CoNiGeSi(1 0 0) slab (space group P2₁, no. 4), 9.0 Å film
functional: revPBE
remark: doubtful: it includes the strain energy of another functional's geometry
γ_surf: 0.73 J/m^2

In₂PAs (space group Pmn2₁, no. 31)
functional: HSE06@PBE
calculated energy band gap: 0.83 eV

Cu, (001)-oriented film, about 14 Å thick
functional: PBEsol
remark: doubtful
DOS near EF (about ±0.2 eV): 0.316 states/eV per atom

LaYSc2O6 (space group Cm)
functional: LDA
calculated energy band gap: 3.19 eV

HfN(101̄0) slab (space group P6₃/mmc, no. 194), 8.2 Å film
functional: vdW-DF2
DOS near EF (about ±0.2 eV): 0.342 states/eV per atom

Cd₂SSe (space group P4̄m2, no. 115), neutral S vacancy defect, under +3% of biaxial strain in the (001) plane, 32-atom cell, from the pure elements
functional: PBEsol
formation energy: 2.88 eV

tetragonal PbTiO3 (space group P4mm), Ta substituting for Ti, 25% Ta
functional: PBE
cell length a: 3.964 Å
lattice constant c: 4.316 Å
mean separation between the doped site and its nearest neighbour (NN): 1.884 Å
relative change in volume per atom: -3.473 %

Cu₂NCl(1 0 0) slab (space group C2, no. 5), 9.5 Å film
functional: revPBE
remark: doubtful: the gap is so narrow that the bands may be crossed or inverted
calculated Eg (direct): 0.253 eV

In₂GaN₃ (space group P6₃mc, no. 186)
functional: PBEsol
cell length a: 3.417 Å
lattice constant c: 16.74 Å

Mg₄CdS₅ (space group R3m, no. 160)
functional: PBE
Debye characteristic temperature from elastic data: 317.4 K

Pd₂GeSi (space group Pm, no. 6)
functional: PET-OMat-S (machine-learned potential)
cell volume per atom: 15.9 Å^3/atom

MgCdZn₂O₄ (space group Pm, no. 6)
functional: PBEsol
cell length a: 5.674 Å
b: 3.318 Å
lattice constant c: 5.725 Å